## bare θ-TaN(0001), ending in Ta, surface Ta atom (bonded to 3 N, and to 2 C and Mo of the adsorbate; level with the adsorbate-free surface's top heavy atom) beside reacted Mo(CO)6 (split into C5MoO5 (on Ta) and CO (on Ta)), adsorption density 1.12 nm⁻²
PBEsol ΔSCF on r2SCAN+rVV10 geometries results
remark: its lab check passed, but had no case like this; the surface is metastable, as it has a lower form; other products may be lower
Ta 4f7/2 core-level shift with respect to the substrate line: -0.31 eV